Computed values

SrLiSi (P63/mmc) / HSE / ΔEf: -0.20 eV atom⁻¹
BaCaAg4S4 (C2/m) / r²SCAN / harmonic mean of the directional hole effective masses: 0.522 m_0 / highest Gamma-point phonon wavenumber of the calculated cell: 274.7 cm-1 / enthalpy of mixing ΔH_mix from the P-3m1 end members CaAg2S2 and BaAg2S2: 23.04 meV/atom
Li2NaTa3O9 (P-3m1) / DD-r2SCANH / theoretical direct gap Eg,dir: 4.678 eV
Ba2ZnTeO6 (Fm-3m) / r²SCAN / atomic volume: 13.5 Å³ per atom
K2NaNbO4 (I-4) / RS-DDH / theoretical direct gap Eg,dir: 7.226 eV
CdZn3Se2Te2 (Cm), +3.6% biaxial strain in the (001) plane / Stillinger-Weber (force field) / atomic volume: 27.8 Å³ per atom
Al4P2AsSb (R3m) / PET-OMat-S (machine-learned potential) (remark: without LO-TO splitting) / highest optical phonon frequency at Γ: 426 cm-1
MgZrSe2 (P63/mmc) / SevenNet-l3i5 (machine-learned potential) / atomic volume: 21.0 Å³ per atom
beta1-Cu3Al (Fm-3m) / EAM (force field) / atomic volume: 13.2 Å³ per atom
InMnP (P4/nmm), on the lattice of MgMnP / PBEsol+SOC / net magnetic moment μ: 0.29 μB/atom
CsLiZn2P2 (P-3m1) / vdW-DF / ΔEf: -0.61 eV atom⁻¹
Cs2SnCl5Br (I4mm) / r²SCAN (remark: without LO-TO splitting) / highest optical phonon frequency at Γ: 296 cm-1
NbWSSe3 (P3m1) / rVV10 / stiffness matrix element C33: 58.55 GPa / stiffness matrix element C44: 9.70 GPa / Voigt-Reuss-Hill Poisson ratio ν_VRH: 0.271
In3Al2GaP6 (C2/m) / r²SCAN / ΔEf: -0.16 eV atom⁻¹
In4Al2PN5 (P3m1) / GGA-PBEsol / atomic volume: 15.1 Å³ per atom
Ba2SnTe3 (P-3m1) / r²SCAN / theoretical bandgap: 1.67 eV